DFT results

At the r2SCAN+rVV10 level, one Si atom on free-standing monolayer h-BN with a four-atom hole (one B and its three neighbours) (translocation transition state) (remark: bonds of the sheet break open; within the noise) shows a 3rd highest guest harmonic frequency in the rigid-membrane approximation of 81 cm^-1.
At the r2SCAN+rVV10 level, one Si atom on free-standing pristine monolayer 1H-WS2 (at the transition state for passing through) (remark: bonds of the sheet break open) shows an ω_max of the guest (harmonic, fixed sheet) of 579 cm^-1, a 2nd highest harmonic vibrational frequency of the guest (sheet fixed) of 431 cm^-1 and a 3rd highest guest harmonic frequency in the rigid-membrane approximation of 234 cm^-1.